| Crystal | Symmetry | Method | Formation energy per atom [eV per atom] |
|---|---|---|---|
| Ag2Cu5NiRu4 | Cm | PBEsol | 0.45 |